Simulation summary

MoVSe2Te2 in P3m1, #156
functional: LDA+SOC
N(E) within ~0.2 eV of EF: 0.335 states/eV per atom
largest local magnetic moment (spin contribution): 0.731 μB
largest absolute orbital contribution to an atom's magnetic moment: 0.001 μB